DFT results

crystal & symmetry & functional & result \\
\hline
Co2GaHf & P4/mmm, #123 & r2SCAN & Co 3d PDOS per atom integrated over occupied states 7.9; cobalt 3d band centre (filled states only, Fermi level at zero) -2.05 eV; Hf 5d PDOS per atom integrated over occupied states 3.2; hafnium 5d band centre (filled states only, Fermi level at zero) -3.00 eV; Ga 4s PDOS per atom integrated over occupied states 1.1; gallium 4s band centre (filled states only, Fermi level at zero) -7.40 eV \\
CdGaF5·7H2O & P-1 & r2SCAN+rVV10 & O 2p PDOS per atom integrated over occupied states 5.1; barycentre of the filled part of the O 2p band referenced to the valence band edge Ev -3.22 eV; H 1s PDOS per atom integrated over occupied states 0.3; barycentre of the filled part of the H 1s band referenced to the valence band edge Ev -6.32 eV; F 2p PDOS per atom integrated over occupied states 5.6; barycentre of the filled part of the F 2p band referenced to the valence band edge Ev -2.39 eV \\
Ta4GeB2As & P-6m2 & r2SCAN & Ta 5d PDOS per atom integrated over occupied states 4.0; tantalum 5d band centre (filled states only, Fermi level at zero) -3.19 eV; Ge 4s PDOS per atom integrated over occupied states 1.4; germanium 4s band centre (filled states only, Fermi level at zero) -8.99 eV; Ge 4p PDOS per atom integrated over occupied states 2.8; germanium 4p band centre (filled states only, Fermi level at zero) -3.22 eV \\
Al5Ga3Sr2 & Ibam, #72 & r2SCAN & Ga 4s PDOS per atom integrated over occupied states 1.1; gallium 4s band centre (filled states only, Fermi level at zero) -6.92 eV; Ga 4p PDOS per atom integrated over occupied states 2.5; gallium 4p band centre (filled states only, Fermi level at zero) -3.18 eV; Al 3p PDOS per atom integrated over occupied states 2.2; aluminum 3p band centre (filled states only, Fermi level at zero) -3.50 eV \\
AlBaGa & P4/nmm, #129 & r2SCAN & Al 3p PDOS per atom integrated over occupied states 2.1; aluminum 3p band centre (filled states only, Fermi level at zero) -3.48 eV \\
BaCd2Cs2S4 & C2/m, #12 & r2SCAN+rVV10 & S 3p PDOS per atom integrated over occupied states 5.3; barycentre of the filled part of the S 3p band referenced to the valence band edge Ev -1.35 eV \\
ThB2C & R-3m & r2SCAN & C 2p PDOS per atom integrated over occupied states 3.2; carbon 2p band centre (filled states only, Fermi level at zero) -5.09 eV \\
AlCrLa2O6 & C2/m, #12 & r2SCAN+U & La 5d PDOS per atom integrated over occupied states 1.1; barycentre of the filled part of the La 5d band referenced to the valence band edge Ev -3.55 eV; La 4f PDOS per atom integrated over occupied states 0.2; barycentre of the filled part of the La 4f band referenced to the valence band edge Ev -2.62 eV; Al 3p PDOS per atom integrated over occupied states 0.6; barycentre of the filled part of the Al 3p band referenced to the valence band edge Ev -4.79 eV \\
C10H24ClGaN2O2 & P-1 & r2SCAN+rVV10 & Cl 3p PDOS per atom integrated over occupied states 5.5; barycentre of the filled part of the Cl 3p band referenced to the valence band edge Ev -2.07 eV \\
ClGd2H2I3 & P3m1, #156 & r2SCAN+rVV10 & Gd 5d PDOS per atom integrated over occupied states 2.0; Gd 4f PDOS per atom integrated over occupied states 7.1; barycentre of the filled part of the Gd 4f band referenced to the valence band edge Ev -4.18 eV; H 1s PDOS per atom integrated over occupied states 1.2; barycentre of the filled part of the H 1s band referenced to the valence band edge Ev -2.38 eV; I 5p PDOS per atom integrated over occupied states 5.2 \\
MgPd5Sc2 & Pbam, #55 & r2SCAN & Sc 3d PDOS per atom integrated over occupied states 1.7; scandium 3d band centre (filled states only, Fermi level at zero) -3.35 eV; Pd 4d PDOS per atom integrated over occupied states 9.4; palladium 4d band centre (filled states only, Fermi level at zero) -3.84 eV \\
BaGa12Ge4 & Im-3, #204 & r2SCAN & Ge 4s PDOS per atom integrated over occupied states 1.3; germanium 4s band centre (filled states only, Fermi level at zero) -8.59 eV; Ge 4p PDOS per atom integrated over occupied states 2.9; germanium 4p band centre (filled states only, Fermi level at zero) -3.38 eV \\
YMgFe4 & F-43m & r2SCAN & Y 4d PDOS per atom integrated over occupied states 2.7; yttrium 4d band centre (filled states only, Fermi level at zero) -2.14 eV; Fe 3d PDOS per atom integrated over occupied states 6.8; iron 3d band centre (filled states only, Fermi level at zero) -2.37 eV \\
CsLuO7P2 & P21/c, #14 & r2SCAN & P 3p PDOS per atom integrated over occupied states 1.1; barycentre of the filled part of the P 3p band referenced to the valence band edge Ev -5.05 eV; O 2p PDOS per atom integrated over occupied states 5.0; barycentre of the filled part of the O 2p band referenced to the valence band edge Ev -2.65 eV \\
GaRh6Ru & P4/mmm, #123 & r2SCAN & Ga 4p PDOS per atom integrated over occupied states 2.1; gallium 4p band centre (filled states only, Fermi level at zero) -4.05 eV \\
CTe2Ti2 & P-3m1, #164 & r2SCAN+rVV10 & Te 5p PDOS per atom integrated over occupied states 4.2; tellurium 5p band centre (filled states only, Fermi level at zero) -3.26 eV \\